Computed values

[PET-OMat-S (machine-learned potential)] Ge2Ni2Pt4Si in Amm2, under biaxial strain of -2% in the (001) plane: energy relative to the unstrained structure = 8.333 meV/atom, average of the two in-plane principal stresses (tension taken as positive) = -4.587 GPa
[GGA-PBEsol] BiLaO3 in R3c, ε = +2% along [0001], all other strain components zero: energy relative to the unstrained structure = 0.992 meV/atom, stress along the uniaxial loading direction (positive for tension) = 1.281 GPa